First-principles data

- an isolated pair of neutral Mn and Tc atoms, lowest electronic state found, head-on collision, by centre-of-mass energy: scalar-relativistic CCSD(T) (remark: not checked against measurements; a point of its curve is missing) distance of closest approach at 30 eV 1.214 Å
- neutral P atom interacting with a neutral Mn atom in vacuum, lowest state found, head-on (180° c.m. scattering), c.m. energies: scalar-relativistic CCSD(T) (remark: not checked against measurements) distance of closest approach at 3000 eV 0.3015 Å
- neutral Sc atom interacting with a neutral Ba atom in vacuum, lowest state found, head-on (180° c.m. scattering), c.m. energies: scalar-relativistic CCSD(T) (remark: not checked against measurements) distance of closest approach at 30 eV 1.500 Å, distance of closest approach at 100 eV 1.160 Å, distance of closest approach at 300 eV 0.879 Å, distance of closest approach at 1000 eV 0.613 Å, distance of closest approach at 3000 eV 0.4285 Å
- neutral Ta atom interacting with a neutral Hg atom in vacuum, lowest state found, head-on (180° c.m. scattering), c.m. energies: scalar-relativistic LDA (remark: not checked against measurements; lacks spin-orbit coupling, which matters here) distance of closest approach at 1 eV 2.177 Å, distance of closest approach at 3 eV 2.027 Å, distance of closest approach at 10 eV 1.789 Å, distance of closest approach at 30 eV 1.536 Å, distance of closest approach at 100 eV 1.254 Å